First-principles data

BaIn2Te4 (No. 66)
functional: a photodiode's simulation (drift-diffusion, with HSE06's gap and AMSET on r²SCAN's bands)
photodiode cut-off frequency: 1.06 GHz
η × f_3dB: 0.01 GHz
saturation photocurrent density: 194.9 A/cm²
quantum efficiency at a wavelength of 670 nm: 1 %

MgVO3 (No. 63)
functional: derived from displacements and Berry phases for the dielectric response (r²SCAN)
lowest IR-active phonon frequency: 159 cm⁻¹